Computed values

PBEsol run on LaY4Al2 (R-3m), (10-11) surface, 13.5 Å film finished: surface formation energy = 1.09 J/m²
PBEsol run on Fe4CoPt2Ni (P4mm), (110) surface, 5.7 Å film finished: surface formation energy = 2.55 J/m²
mBEEF run on HfCo2B2 (I4/mmm, tetragonal), (100) face, 3.4 Å thick layer (remark: doubtful: it includes the strain energy of another functional's geometry) finished: surface formation energy = 3.31 J/m²
r2SCAN run on rock-salt ScSe, (110) face, 15.3 Å thick layer finished: surface formation energy = 0.88 J/m²
HSEsol run on NiWP2 (P6_3/mmc, hexagonal), (10-10) face, 8.6 Å thick layer (remark: doubtful: it includes the strain energy of another functional's geometry) finished: surface formation energy = 2.20 J/m²
HSE06 run on RbK2SnSb3 (Cm, monoclinic), (010) face, 10.8 Å thick layer (remark: doubtful: it includes the strain energy of another functional's geometry) finished: surface formation energy = 0.35 J/m²
HSE06 run on TaNb11 (Immm, orthorhombic), (001) face, 4.9 Å thick layer (remark: doubtful: it includes the strain energy of another functional's geometry) finished: surface formation energy = 2.33 J/m²
TM run on Cr2Ag2SbS6 (C2/m, monoclinic), (010) face, 16.1 Å thick layer (remark: doubtful: it includes the strain energy of another functional's geometry) finished: surface formation energy = 0.62 J/m²